CaZn2Ga (Pnma), (102)-oriented surface by DFT (r2SCAN) => surface energy 1.00 J/m2
Ag8In7IrTe8Se8 (C2), (10-1)-oriented surface by r²SCAN+rVV10 => surface energy 0.42 J/m2
Ca2Pt4Al3 (Cmce), (101) surface by DFT (r2SCAN) => surface energy 1.31 J/m2
Mo3Al2C (P4132), (310)-oriented surface by r²SCAN+rVV10 => surface energy 2.66 J/m2
ordered SrZr0.75Ti0.25O3 (P-1), (001)-oriented surface by DFT (r2SCAN) => surface energy 1.22 J/m2
Cu4Al4(SO4)7(SeO4) (Cm), (100)-oriented surface by DFT (r2SCAN) => surface energy 0.40 J/m2
Li3Mg5PbBi3 (R3m), (13-41) surface by DFT (r2SCAN) => surface energy 0.48 J/m2
Cu2CdSiSeS3 (Cm), (001) surface by DFT (r2SCAN) (remark: may be polar) => surface energy 0.99 J/m2